Calculated properties

DFT (PBEsol) predicts that orthorhombic As1 Mo2 P1 (space group #31) has a mean atomic volume of 15.0 A^3/atom.

r2SCAN+D3(BJ)-ATM predicts that Na2CO3 (space group C2/m) has a computed widest DOS gap near the Fermi level EF of 4.838 eV and a computed gap between the highest occupied and lowest unoccupied levels of 4.838 eV.

DFT (PBEsol) predicts that polar orthorhombic HfO2(010) (space group #29) (10.0-Å-thick slab) has a computed energy band gap of 3.58 eV. When HfO2 (phase not stated) is measured, the band gap is 5.6 eV (approximate, gate dielectric).

DFT (PBE) predicts that the neutral nitrogen self-interstitial (N_i) in trigonal Ga1 N3 Sc1 Y1 (space group #156) (24 atoms/cell) has a computed gap between the highest occupied and lowest unoccupied levels of 0.000 eV.

DFT (PBE) predicts that Li4GeS4 (space group Cmcm) has a maximum zone-centre phonon frequency ω_max of the modelled cell of 445.1 cm-1.

RPBE gives rhombohedral As1 I1 Sn2(11-20) (space group #166) (4.2-Å-thick slab) an electron affinity (EA) of 3.34 eV.

DFT (PBEsol) gives tetragonal C1 Ge1 Si2 (space group #115) a mean atomic volume of 15.1 A^3/atom.

DFT (PBE) gives zinc-blende SiGe(110) (hydrogen-terminated film, 17.7 Å thick) a valence band maximum below the vacuum level of 4.49 eV.

DFT-LDA predicts that a two-dimensional (2D) nanosheet of rhombohedral S1 Sb2 Se1 Te1 (space group #160) (1 monolayer) has a cleavage energy Ecl of 0.42 J m⁻².

PBEsol+D3 predicts that F substituting for O (site 3 of 3) in a sheet of SbAsO4 (1 in 16) (remark: doubtful) has a valence band maximum below the vacuum level of 5.69 eV.

r2SCAN meta-GGA gives a two-dimensional (2D) nanosheet of trigonal Pt3 Se4 Te2 (space group #156) (1 monolayer) a density of electronic states g(E) within roughly 0.2 eV on either side of the Fermi level of 0.229 states/eV per atom.

DFT (PBEsol) predicts that trigonal C1 Nb1 V1(11-20) (space group #156) (7.5-Å-thick slab) has a γ_surf of 3.35 J m⁻².